The (01-12) surface of CaZrNi2As2 in P-3m1 (no spin) was studied in r2SCAN+rVV10, where its specific surface energy equals 1.46 J m⁻².